First-principles data

According to HSE06, Si4PN3 [C2/m] has an average nearest-neighbor distance around N (CN = 3) of 1.786 Å and an average nearest-neighbor distance around P (CN = 3) of 2.103 Å.